[r2SCAN+rVV10] Br8 K3 Ta1 in #186: per-atom electron population of the occupied K(3p) states = 6.0, centre of gravity of the occupied K 3p states with respect to the top of the valence band = -12.76 eV, per-atom electron population of the occupied Ta(5d) states = 3.4, per-atom electron population of the occupied Br(4p) states = 5.4, centre of gravity of the occupied Br 4p states with respect to the top of the valence band = -2.18 eV
[r2SCAN+rVV10] HoPSe4 in P-1: per-atom electron population of the occupied Ho(5d) states = 1.8, per-atom electron population of the occupied P(3p) states = 2.9, per-atom electron population of the occupied Se(4p) states = 4.4, centre of gravity of the occupied Se 4p states with respect to the top of the valence band = -2.26 eV
[r2SCAN] Ir1 Pt3 Rh4 in #12: per-atom electron population of the occupied Rh(4d) states = 8.2, occupied Rh 4d band centre relative to E_F = -2.98 eV, per-atom electron population of the occupied Ir(5d) states = 7.8, occupied Ir 5d band centre relative to E_F = -3.67 eV, per-atom electron population of the occupied Pt(5d) states = 8.8, occupied Pt 5d band centre relative to E_F = -3.98 eV
[r2SCAN] Ga1 Lu1 O6 Zn3 in #160: per-atom electron population of the occupied Lu(5d) states = 1.2, centre of gravity of the occupied Lu 5d states with respect to the top of the valence band = -2.98 eV, per-atom electron population of the occupied Lu(4f) states = 14, centre of gravity of the occupied Lu 4f states with respect to the top of the valence band = -1.73 eV, per-atom electron population of the occupied Zn(3d) states = 9.9, centre of gravity of the occupied Zn 3d states with respect to the top of the valence band = -4.39 eV
[r2SCAN] Bi1 Co5 Y12 in #71: per-atom electron population of the occupied Y(4d) states = 2.1, occupied Y 4d band centre relative to E_F = -1.53 eV, per-atom electron population of the occupied Co(3d) states = 7.9, occupied Co 3d band centre relative to E_F = -1.89 eV, per-atom electron population of the occupied Bi(6s) states = 1.6, occupied Bi 6s band centre relative to E_F = -11.35 eV
[r2SCAN] Al3 Co2 Y1 in #191: per-atom electron population of the occupied Y(4d) states = 2.1, occupied Y 4d band centre relative to E_F = -2.43 eV, per-atom electron population of the occupied Co(3d) states = 8.0, occupied Co 3d band centre relative to E_F = -1.71 eV, per-atom electron population of the occupied Al(3p) states = 2.4, occupied Al 3p band centre relative to E_F = -3.32 eV
[r2SCAN] Ba2 Sc3 Sn4 in #14: per-atom electron population of the occupied Sn(5p) states = 3.5, occupied Sn 5p band centre relative to E_F = -1.92 eV
[r2SCAN+rVV10] C18H26CuN4O4S2 in #2: per-atom electron population of the occupied C(2p) states = 2.9, centre of gravity of the occupied C 2p states with respect to the top of the valence band = -5.72 eV, per-atom electron population of the occupied O(2p) states = 4.9, centre of gravity of the occupied O 2p states with respect to the top of the valence band = -4.07 eV, per-atom electron population of the occupied S(3p) states = 1.5, centre of gravity of the occupied S 3p states with respect to the top of the valence band = -7.66 eV
[r2SCAN] Pd5Ga2 in Pnma: per-atom electron population of the occupied Pd(4d) states = 9.3, occupied Pd 4d band centre relative to E_F = -2.94 eV, per-atom electron population of the occupied Ga(4s) states = 1.2, occupied Ga 4s band centre relative to E_F = -6.95 eV, per-atom electron population of the occupied Ga(4p) states = 2.0, occupied Ga 4p band centre relative to E_F = -3.97 eV
[r2SCAN+rVV10] C8H6Cl2LiN2O5 in P-1: per-atom electron population of the occupied H(1s) states = 0.4, centre of gravity of the occupied H 1s states with respect to the top of the valence band = -7.73 eV, per-atom electron population of the occupied Cl(3p) states = 5.0, centre of gravity of the occupied Cl 3p states with respect to the top of the valence band = -3.73 eV
[r2SCAN] Ag6 Au5 in #12: per-atom electron population of the occupied Ag(4d) states = 9.9, occupied Ag 4d band centre relative to E_F = -4.53 eV, per-atom electron population of the occupied Au(5d) states = 9.8, occupied Au 5d band centre relative to E_F = -4.28 eV
[r2SCAN] Au2 Cs5 Pt1 in #55: per-atom electron population of the occupied Cs(5p) states = 6.0, occupied Cs 5p band centre relative to E_F = -10.72 eV, per-atom electron population of the occupied Pt(5d) states = 9.7, occupied Pt 5d band centre relative to E_F = -1.97 eV, per-atom electron population of the occupied Au(5d) states = 9.9, occupied Au 5d band centre relative to E_F = -4.31 eV
[r2SCAN] Cu4 Ir1 Zr1 in #216: per-atom electron population of the occupied Zr(4d) states = 3.3, occupied Zr 4d band centre relative to E_F = -2.57 eV, per-atom electron population of the occupied Ir(5d) states = 8.2, occupied Ir 5d band centre relative to E_F = -2.31 eV, per-atom electron population of the occupied Cu(3d) states = 9.7, occupied Cu 3d band centre relative to E_F = -3.18 eV
[r2SCAN] Lu1 O6 Po1 Ra2 in #225: per-atom electron population of the occupied O(2p) states = 5.1, occupied O 2p band centre relative to E_F = -2.93 eV
[r2SCAN] Ce2 Cl2 O17 Te7 in #13: per-atom electron population of the occupied Te(5p) states = 1.9, centre of gravity of the occupied Te 5p states with respect to the top of the valence band = -4.25 eV, per-atom electron population of the occupied Cl(3p) states = 5.7, centre of gravity of the occupied Cl 3p states with respect to the top of the valence band = -0.84 eV, per-atom electron population of the occupied O(2p) states = 4.9, centre of gravity of the occupied O 2p states with respect to the top of the valence band = -2.64 eV
[r2SCAN] F6 Re1 Sn1 in #225: per-atom electron population of the occupied Sn(5s) states = 1.9, centre of gravity of the occupied Sn 5s states with respect to the top of the valence band = -3.80 eV, per-atom electron population of the occupied Sn(5p) states = 0.6, centre of gravity of the occupied Sn 5p states with respect to the top of the valence band = -6.31 eV, per-atom electron population of the occupied Re(5d) states = 4.3, centre of gravity of the occupied Re 5d states with respect to the top of the valence band = -3.24 eV
[r2SCAN+rVV10] Al1 Au2 In1 Se4 in #82: per-atom electron population of the occupied Au(5d) states = 9.7, occupied Au 5d band centre relative to E_F = -3.23 eV, per-atom electron population of the occupied In(5s) states = 1.0, occupied In 5s band centre relative to E_F = -6.60 eV, per-atom electron population of the occupied In(5p) states = 1.5, per-atom electron population of the occupied Al(3p) states = 1.6
[r2SCAN] Ca1 Hf2 N4 Ti1 in #74: per-atom electron population of the occupied Hf(5d) states = 2.2, occupied Hf 5d band centre relative to E_F = -4.72 eV, per-atom electron population of the occupied Ti(3d) states = 2.5, occupied Ti 3d band centre relative to E_F = -3.04 eV, per-atom electron population of the occupied N(2p) states = 4.3, occupied N 2p band centre relative to E_F = -4.59 eV
[r2SCAN+rVV10] Ru1 Te3 Y4 in #65: per-atom electron population of the occupied Te(5p) states = 4.6, occupied Te 5p band centre relative to E_F = -3.84 eV
[r2SCAN] Ba1 Co1 N3 in #63: per-atom electron population of the occupied Ba(5p) states = 6.0, occupied Ba 5p band centre relative to E_F = -13.49 eV, per-atom electron population of the occupied Co(3d) states = 7.4, occupied Co 3d band centre relative to E_F = -2.86 eV, per-atom electron population of the occupied N(2p) states = 3.6, occupied N 2p band centre relative to E_F = -5.50 eV
[r2SCAN+rVV10] Cs1 Hg1 Sc1 Te3 in #63: per-atom electron population of the occupied Cs(5p) states = 6.0, centre of gravity of the occupied Cs 5p states with respect to the top of the valence band = -9.05 eV, per-atom electron population of the occupied Hg(5d) states = 9.9, centre of gravity of the occupied Hg 5d states with respect to the top of the valence band = -7.38 eV, per-atom electron population of the occupied Sc(3d) states = 1.6, centre of gravity of the occupied Sc 3d states with respect to the top of the valence band = -2.33 eV
[r2SCAN+rVV10] Cl1 H1 Pa1 Se1 in #160: per-atom electron population of the occupied Pa(6d) states = 2.3, per-atom electron population of the occupied Pa(5f) states = 1.8, occupied Pa 5f band centre relative to E_F = -1.74 eV, per-atom electron population of the occupied H(1s) states = 1.0, occupied H 1s band centre relative to E_F = -5.16 eV, per-atom electron population of the occupied Se(4p) states = 4.3
[r2SCAN] As3 Hf3 Ti2 in #193: per-atom electron population of the occupied Hf(5d) states = 3.2, occupied Hf 5d band centre relative to E_F = -2.83 eV, per-atom electron population of the occupied Ti(3d) states = 3.1, occupied Ti 3d band centre relative to E_F = -1.91 eV, per-atom electron population of the occupied As(4s) states = 1.5, occupied As 4s band centre relative to E_F = -12.59 eV
[r2SCAN+rVV10] C16H20Cl2N4O4 in C2: per-atom electron population of the occupied C(2p) states = 2.7, centre of gravity of the occupied C 2p states with respect to the top of the valence band = -4.80 eV, per-atom electron population of the occupied H(1s) states = 0.6, centre of gravity of the occupied H 1s states with respect to the top of the valence band = -6.18 eV, per-atom electron population of the occupied O(2p) states = 4.9, centre of gravity of the occupied O 2p states with respect to the top of the valence band = -3.96 eV
[r2SCAN] BaBiNbO6 in P-31c: per-atom electron population of the occupied Ba(5p) states = 6.0, centre of gravity of the occupied Ba 5p states with respect to the top of the valence band = -9.80 eV, per-atom electron population of the occupied Bi(6s) states = 1.0, centre of gravity of the occupied Bi 6s states with respect to the top of the valence band = -8.04 eV, per-atom electron population of the occupied Bi(6p) states = 1.0, centre of gravity of the occupied Bi 6p states with respect to the top of the valence band = -3.61 eV
[r2SCAN] Co1 Ga3 Ir4 in #139: per-atom electron population of the occupied Ga(4p) states = 2.2, occupied Ga 4p band centre relative to E_F = -5.12 eV
[r2SCAN+rVV10] Cd1 Cs2 H1 P1 in #11: per-atom electron population of the occupied H(1s) states = 1.6, centre of gravity of the occupied H 1s states with respect to the top of the valence band = -3.00 eV
[r2SCAN] Ba2 Mg1 Mo1 O6 in #225: per-atom electron population of the occupied Ba(5p) states = 5.9, centre of gravity of the occupied Ba 5p states with respect to the top of the valence band = -10.23 eV, per-atom electron population of the occupied Mo(4d) states = 3.4, centre of gravity of the occupied Mo 4d states with respect to the top of the valence band = -3.92 eV, per-atom electron population of the occupied O(2p) states = 5.1, centre of gravity of the occupied O 2p states with respect to the top of the valence band = -1.90 eV
[r2SCAN+U] Co1 Fe1 K1 O8 P2 in #14: per-atom electron population of the occupied K(3p) states = 6.0, centre of gravity of the occupied K 3p states with respect to the top of the valence band = -11.76 eV, per-atom electron population of the occupied Co(3d) states = 7.2, centre of gravity of the occupied Co 3d states with respect to the top of the valence band = -2.47 eV, per-atom electron population of the occupied Fe(3d) states = 5.6, centre of gravity of the occupied Fe 3d states with respect to the top of the valence band = -6.23 eV
[r2SCAN+rVV10] C10H16N6NiO6 in P21/c: per-atom electron population of the occupied Ni(3d) states = 8.3, centre of gravity of the occupied Ni 3d states with respect to the top of the valence band = -2.14 eV, per-atom electron population of the occupied C(2p) states = 2.4, centre of gravity of the occupied C 2p states with respect to the top of the valence band = -6.12 eV, per-atom electron population of the occupied O(2p) states = 4.3, centre of gravity of the occupied O 2p states with respect to the top of the valence band = -5.19 eV
[r2SCAN] Al1 Au4 La1 Mg2 in #166: per-atom electron population of the occupied Al(3p) states = 2.8, occupied Al 3p band centre relative to E_F = -4.16 eV
[r2SCAN] Dy1 Fe4 Ge2 in #136: per-atom electron population of the occupied Ge(4p) states = 3.3, occupied Ge 4p band centre relative to E_F = -3.52 eV